Within HSE06 on r2SCAN geometries, an In atom (bonded to 6 O at 2.09 to 2.27 Å) in InGaZnO<sub>4</sub> (amorphous) (sample 4, generated by quenching, no defect introduced) (remark: such values missed their lab check, which had only other elements; a learned potential made the glass) is found to have a quadrupole coupling C_Q of ¹¹⁵In of -132 MHz.